First-principles data

## YSc2H3I6 (space group Cm)
optB86b-vdW results
remark: doubtful
mean electron mass: 1.28 m_e